At the r2SCAN+rVV10 level, a single Al adatom on Ag(111) with both in-plane lattice constants reduced by 3% (remark: this method missed its lab check on metal adatoms) shows an adatom binding energy relative to the free atom (negative = bound) of -2.569 eV.